First-principles data

Task: estimate the rev-vdW-DF2 result for the band of the bend of SH bonded to Hf and Zn (the 2nd highest in wavenumber of 4 such; one mode per cell) at the reacting site after the step S-H* + HfCl4 → S-HfCl3* + HCl on zinc-blende ZnS(110) with 1 ML of H2S (one per surface Zn), one-third dissociated into SH and H (slab model with a cell area of 1.2 nm²) (remark: not checked against measurements; the product may have lower forms).
Answer: integrated IR absorption intensity per cell, polarised along the surface normal 1.6 km/mol

Q: What does r²SCAN+rVV10 give for yttrium and cerium co-doped monoclinic HfO2 (P21/c) on 6.25% and 3.12% of cation sites respectively, with 1.56% of O sites vacant for charge compensation (zero pressure, one Hf29Y2CeO63 SQS) (remark: not checked against measurements)?
A: The B_VRH is 184 GPa and the shear modulus (Voigt–Reuss–Hill average) is 97 GPa.

Q: What does DFT (r2SCAN) give for a pair made of N at the Se position and a Se vacancy in cubic ZnSe (charge -1, Cs symmetry, local vibrational mode: the 2nd highest of 4) (remark: the structure may be metastable in r2SCAN)?
A: The fractional contribution of the defect's nitrogen atom to the kinetic energy of the mode is 0.92, the kinetic energy fraction of the mode localized on the larger contributor of the 2 Zn neighbors at 1.98 Å from the defect N is 0.04, the lower of the kinetic energy distribution (KED) fractions for the 2 zinc atoms 1.98 Å from the defect's nitrogen is 0.04 and the tilt of the defect N atom's oscillation direction away from ⟨110⟩ is 1 degrees.

Task: estimate the PBEsol ΔSCF on r²SCAN+rVV10 geometries result for a C atom (in C2H4; bonded to 2 H and C, and to C of the surface) of reacted C2H4 (turned into C3H7 (with CH3 from the slab, on Si)) on Si(111), with one CH3 on each top Si atom (coverage 0.87 per nm²) (remark: other products may be lower).
Answer: binding energy Eb of the carbon 1s level with respect to the vacuum level of the surface without adsorbates (calibrated to one measured line) 288.97 eV